Simulation summary

α-cristobalite SiO2(101) with 4.9 NH2 per nm², reaction N-H* + Hf(NEtMe)4 → N-Hf(NEtMe)3* + HNEtMe (first ligand exchange), 1.63 nm² cell; HSE06-D3(BJ)//r2SCAN+rVV10 (remark: not checked against measurements; the surface is metastable, as it has a lower form); adsorption energy before reaction (negative if bound) -1.03 eV; reaction energy (from the separated reactants to the separated products) -0.85 eV; reaction energy (from the separated reactants to the separated products, at the best site found) -1.00 eV; reaction energy (from the separated reactants to the adsorbed products, before desorption) -0.95 eV; desorption energy of the gaseous product 0.10 eV